When GdInBr6 [C2, #5] is calculated with r2SCAN+rVV10, the average volume of gadolinium atoms by Bader partitioning is 17.0 Å³, the average volume of indium atoms by Bader partitioning is 15.1 Å³ and the average volume of bromine atoms by Bader partitioning is 38.2 Å³. When La3Ag4Au4 [Immm, #71] is calculated with r2SCAN meta-GGA, the average volume of lanthanum atoms by Bader partitioning is 22.5 Å³, the average volume of silver atoms by Bader partitioning is 21.6 Å³ and the average volume of gold atoms by Bader partitioning is 26.2 Å³. When CuMg9O10 [C2/m, #12] is calculated with r2SCAN meta-GGA, the average volume of copper atoms by Bader partitioning is 8.8 Å³, the average volume of magnesium atoms by Bader partitioning is 4.4 Å³ and the average volume of oxygen atoms by Bader partitioning is 13.7 Å³. We ran r2SCAN meta-GGA on Mg3InGa3 [C2/m, #12] and found that its average volume of magnesium atoms by Bader partitioning is 7.9 Å³, its average volume of indium atoms by Bader partitioning is 31.6 Å³ and its average volume of gallium atoms by Bader partitioning is 30.8 Å³.